We ran HSE06 hybrid DFT on the vanadium thallium fluoride VTl2F4 (I4/mmm) (+0.8% biaxial strain in the (001) plane) (remark: doubtful) and found that its calculated energy gap is 1.30 eV.
When intermetallic SrPdGa3 (I4mm) is calculated with DFT (PBEsol), the lowest zone-center optical phonon frequency (negative if imaginary) is 75.54 cm^-1, the basal-plane resistivity due to electron-phonon scattering at 300 K is 15.38 micro-ohm cm, the phonon-limited electrical resistivity ρc at 300 K is 19.98 micro-ohm cm, the electron-phonon mass enhancement parameter λ is 0.482 and the electron MFP at 300 K is 7.676 nm.